Q: What does r2SCAN give for ordered Mg<sub>0.25</sub>Cd<sub>0.25</sub>Hg<sub>0.5</sub>Se (space group Pm)?
A: The lowest Γ-point phonon frequency excluding acoustic modes (imaginary reported as negative) is 19.93 cm^-1.

Task: estimate the PET-OMat-S (machine-learned potential) result for P<sub>2</sub>Ru<sub>2</sub>Yb (space group I4/mmm).
Answer: lowest Γ-point phonon frequency excluding acoustic modes (imaginary reported as negative) 101.1 cm^-1

Task: estimate the PET-OMat-S (machine-learned potential) result for MoPt5 (space group Cmmm).
Answer: lowest Γ-point phonon frequency excluding acoustic modes (imaginary reported as negative) 89.57 cm^-1

Q: What does PBEsol give for vacancy-ordered double perovskite Cs2SnBr6 (space group Fm-3m)?
A: The lowest Γ-point phonon frequency excluding acoustic modes (imaginary reported as negative) is 30.24 cm^-1 and the birefringence Δn (n<sub>e</sub> − n<sub>o</sub>) is 0.000.